{"formula": "MgO5SiV", "sg": "P1", "xc": "r2SCAN+U and HSE06", "remark": "signs depend on the cell's orientation", "e31 coefficient [C/m²]": 0.51, "e32 coefficient [C/m²]": 0.46, "e33 coefficient [C/m²]": 2.28, "e34 coefficient [C/m²]": -0.57, "e35 coefficient [C/m²]": -0.89, "e36 coefficient [C/m²]": 0.59}